{"formula": "CdZnSe2", "sg": "R3m", "case": "(0001) plane strained biaxially by +2%, remaining dimensions unchanged", "xc": "Stillinger-Weber (force field)", "remark": "without LO-TO splitting", "highest Γ-point phonon frequency [cm⁻¹]": 305}